Calculated properties

When inward diffusion of P at the Ni/Si-terminated NiSi(111) surface (axes b < a < c, 1.3 P atoms/nm², from its most stable site up to 2.15 Å deep to that 2.15 to 4.3 Å deep) is calculated with RPBE on rescaled rev-vdW-DF2 geometries (remark: not checked against measurements; metastable, as a structure with a displaced host atom lies over 1 eV lower; the saddle leads to a state with a displaced host atom; not the effective barrier, as the route passes a lower minimum that would trap the atom), the energy of the saddle point relative to the starting site, without zero-point energy is 1.02 eV.
When the reaction Sc(cyclo[CCHCHCHCH])CpCl* → ScCpCl* + cyclo[CCHCHCHCH]* on Sc/Si-terminated ScSi(010) (axes c < a < b) is calculated with harmonic transition-state theory on optB88-vdW//rev-vdW-DF2 (remark: the same calculation in rev-vdW-DF2 missed its lab check on barriers; the saddle has no imaginary mode on a rigid slab; DFT didn't follow the whole path), the base-10 logarithm of the forward reaction rate constant in s⁻¹ at 200 °C is 0.8, the base-10 logarithm of the forward reaction rate constant in s⁻¹ at 300 °C is 3.0, the base-10 logarithm of the forward reaction rate constant in s⁻¹ at 400 °C is 4.5 and the common logarithm of the rate constant of the back reaction in s⁻¹ per site, at 300 °C and unit coverages is 10.4.